* Co2CuNi (P2/m, #10): DFT-PBEsol calculated bandgap 0.0 eV
* NbO8Sc2Ta (P2, #3), 1 + 1 superlattice: HSE03 calculated bandgap 5.2 eV
* ordered NiGe0.5Si0.5 (P21/m, #11): SCAN calculated bandgap 0.0 eV
* Mg2SeS (P4/mmm), 1 + 1 superlattice: GW (G₀W₀@PBE) calculated bandgap 3.4 eV